Computed values

With RPBE//rev-vdW-DF2, we obtain for dissociation of adsorbed CHOH into COH* and H* on Al-terminated ZrAl3(110) (D0₂₃ structure) an intrinsic activation energy of the surface step, from the adsorbed reactant of 1.26 eV.

Calculations on a loss peak (mostly the O-H stretch of hydrogen-bonded OH bonded to Si; the lower in wavenumber of 2 such) in the infrared difference spectrum (after less before, reacting groups only, field normal to the surface, 20 cm-1 line width) of the step O-H* + O-Hf(C5H5)(NMe2)2* → (O)2Hf(C5H5)(NMe2)* + HNMe2 (earlier: HfCp(NMe2)3 binds at O-H and loses NMe2 as HNMe2) on amorphous SiO2 with 4.1 OH per nm² (1.5 nm² cell) with r2SCAN+rVV10 (remark: such values missed their lab check in r2SCAN+rVV10; one small patch, and a learned potential made the glass; the product may have lower forms) yield a harmonic frequency of 3025 cm^-1.

With r2SCAN with semicore states, we obtain for an O atom (bonded to 2 In and 1 Ga at 1.91 to 2.10 Å) in indium gallium oxide (amorphous, 3 In per 1 Ga) (defect-free, melt-quenched sample 5) (remark: such values missed their lab check; a learned potential made the glass) an oxygen-17 quadrupolar coupling C_Q of 4.55 MHz.

Calculations on the reaction in water of the NH2O⁻ anion with the silicon nitride model compound Si(NH2)3-N(SiH3)2 to break the Si–N bond (with 3 extra explicit water molecules and 1 M etchant, via an associative route) with ωB97M-V/C-PCM//B3LYP-D4 (remark: this method missed its lab check; ωB97M-V's Si-N barriers are far below those from measured etch rates) yield an activation free energy at 25 °C (largest rise from the reactants or any earlier minimum) of 55.5 kJ/mol and a base-10 logarithm of the per-bond Eyring rate in s⁻¹ at 25 °C and an etchant concentration of 1 mol L⁻¹ of 3.1.

With RPBE//rev-vdW-DF2, we obtain for adsorbed H2O on Mo(110) with preadsorbed N(CH3)2 at 4.5 per nm² (lateral cell area: 1.12 nm²) (remark: the same calculation in rev-vdW-DF2 missed its lab check on clean surfaces; it binds differently on the clean surface) a weakening of adsorption relative to the clean surface (positive if weaker) of 0.48 eV.

Calculations on Pt on Ta's site in amorphous TaC (mean over sites) with PBEsol on r2SCAN geometries (remark: not checked against measurements; a learned potential made the glass; other atoms move most in some hops; some hops don't start from their lowest state; only 2 sites gave a value; sites were chosen for an easy hop of the host's atom) yield an activation energy offset from tantalum self-diffusion by vacancy hopping (migration energy difference minus vacancy binding energy) of -1.13 eV.

With harmonic transition-state theory on RPBE//rev-vdW-DF2, we obtain for the reaction Rh(C2H4)2(acac)* → Rh(C2H4)2* + acac* on Rh(211) precovered with 11.2 B per nm² (1.78 nm² cell, acac: acetylacetonate) (remark: may be too fast, as any rise to the separated fragments isn't counted) a log10 of the rate constant of the forward reaction in s⁻¹ at 200 °C of 10.5, a log10 of the rate constant of the forward reaction in s⁻¹ at 300 °C of 11.0, a log10 of the rate constant of the forward reaction in s⁻¹ at 400 °C of 11.3 and a log10 of the reaction probability per gas-surface collision at 300 °C of -10.4.

With r2SCAN+rVV10, we obtain for a surface Co atom (bonded to 9 Co, and to N of the adsorbate; 0.2 Å above the adsorbate-free surface's top heavy atom) beside intact adsorbed NF3 on clean Co(0001) surface (adsorbed at an areal density of 1.19/nm²) (remark: at best metastable, as a reacted form is lower) a min. Co-Co bond distance of 2.49 Å, a largest bonded Co–Co distance of 2.53 Å and a r(Co_surf–N_ads) of 2.00 Å.

Calculations on the gas-phase ligand exchange Ti(CH3)3F + Al(CH3)3 → Ti(CH3)4 + Al(CH3)2F with PW6B95-D3(BJ)//ωB97X-D3(BJ) (remark: not checked against measurements) yield a heat of reaction ΔH at 298 K of 30.4 kJ/mol.

With r2SCAN + T-matrix and Boltzmann transport, we obtain for an Au substitutional on In in zinc-blende InAs (charge state 0, 2 unpaired spins, defect concentration 1e20 cm⁻³) (remark: this method missed its lab check; leaves out scattering by the defect's spin or reorientation; the host's gap nearly or wholly closes in this functional; sensitive to a small gap between the defect's levels) an average phonon-defect scattering rate at 0.5 THz due to the mass difference only of 0.037 ns⁻¹, an average phonon-defect scattering rate at 1 THz due to the mass difference only of 1.8 ns⁻¹, an average phonon-defect scattering rate at 1.5 THz due to the mass difference only of 22 ns⁻¹ and an average phonon-defect scattering rate at 2 THz due to the mass difference only of 9.5 ns⁻¹.

With DFT (r2SCAN), we obtain for vacancy-assisted Zn migration in MoC (P-6m2, No. 187) (C-site substitutional–vacancy pair, vacancy also on the C site) a Q_Bader(Zn), lowest-energy state of -0.30 e, a magnetic moment of Zn in the lowest-energy state of 0 Bohr magnetons, a relaxation volume Ω_rel of the lowest-energy state of 9.6 Å³, a shortest Zn-Mo distance in the lowest-energy state of 2.32 Å and a shortest Zn-C distance in the lowest-energy state of 2.81 Å.

With PBEsol ΔSCF on r2SCAN+rVV10 geometries, we obtain for a C atom (bonded to 2 H, C and Zn) of intact adsorbed ZnEt2 on pristine (001) facet of m-HfO2 (adsorbed at an areal density of 0.95/nm²) (remark: its lab check passed, but had no case like this; the surface is metastable, as it has a lower form) a C 1s binding energy (referenced to the vacuum level of the adsorbate-free surface, calibrated to one measured line) of 289.29 eV.